DFT results

[r2SCAN] SrSiO3 (space group P-1): VBM shift per unit temperature at 300 K excluding lattice expansion = 0.84 meV/K, zero-point shift ΔE_VBM without lattice expansion = 459 meV, electron–phonon renormalisation of the valence band maximum at 300 K with fixed lattice parameters = 619 meV
[r2SCAN] Ca2 O3 Sr1 (space group P-3m1), at 600 K: frequency at 50% cumulative lattice thermal conductivity = 87 cm^-1, frequency at 90% cumulative lattice thermal conductivity = 249 cm^-1